First-principles data

formula  symmetry  functional  volume [Å³ per atom]
Hf2TaN3  P-3m1  r²SCAN  11.2
Hf3NiAs7  Pnma  r²SCAN  17.9
SrSnAs<sub>2</sub>  R-3m  r2SCAN+rVV10  26.2
AlTiO3  #2  r²SCAN  9.5